First-principles data

compound; space group; functional; Eg^dir − Eg (DD-r2SCANH) [eV]
indium aluminum arsenide In2Al3As5; Imm2; DD-r2SCANH with spin-orbit coupling; 0.00
BiHgSbS4; C2/m; DD-r2SCANH with spin-orbit coupling; 0.00
Cs3GaS3; C2/m; DD-r2SCANH with spin-orbit coupling; 0.00
sodium sulfide Na2S3; C2/c; DD-r2SCANH; 0.06